Calculated properties

Formula	Space group	Functional	net spin moment [μB per atom]
BBO	R3c	r²SCAN	0.00
NiMnO₂ (nickel manganese oxide)	R3̄m	r2SCAN+U	0.00
RbOs₂O₈I	P6₃/mmc	r2SCAN+rVV10	0.00
YSnSbO₆	Pna2₁	HSE06	0.00
Ge₃Br₂Cl₄	P1̄	r2SCAN+rVV10	0.00
Sr₂AgGaI (strontium silver gallium iodide)	R3m	PBEsol	0.00
SrRh₃As (strontium rhodium arsenide)	P4mm	PBE	0.00
InSnO₃F	Amm2	r2SCAN+rVV10	0.00
Na₅Bi₄Te (sodium bismuth telluride)	Pmmm	optB86b-vdW	0.00
ScNbN₂ (scandium niobium nitride)	P6₃/mmc	r2SCAN+rVV10	0.00
OsIrBeB₂ (osmium iridium beryllium boride)	P4/nmm	r²SCAN	0.00
RuSb2Te	P21/c	r²SCAN	0.00
LaRu₂Al₂B (lanthanum ruthenium aluminum boride)	P4/mmm	r2SCAN+rVV10	0.00
NaPbLaSe₃ (sodium lead lanthanum selenide)	Cmcm	HSE06	0.00
Ca5MgP4	Pm	r2SCAN+rVV10	0.00
Hg₃B₂F₇	R3̄m	r2SCAN+rVV10	0.00
MnAl₂Te₄ (manganese aluminum telluride)	I4̄	r2SCAN+rVV10	0.00
lead(II) oxide	Pnma	r2SCAN+rVV10	0.00
K₂AgAuH₆ (potassium silver gold hydride)	I4/mmm	HSE06	0.00
Nb₄PN₂Cl₂	R3m	PBE	0.00
Re2Al3Ge	P4mm	r²SCAN	0.12
hydrogen iodide	P4₂/n	r2SCAN+rVV10	0.00
Ra2MgF6	Fm-3m	r²SCAN	0.00
L21 MgNi₂Sn	-	PBE	0.00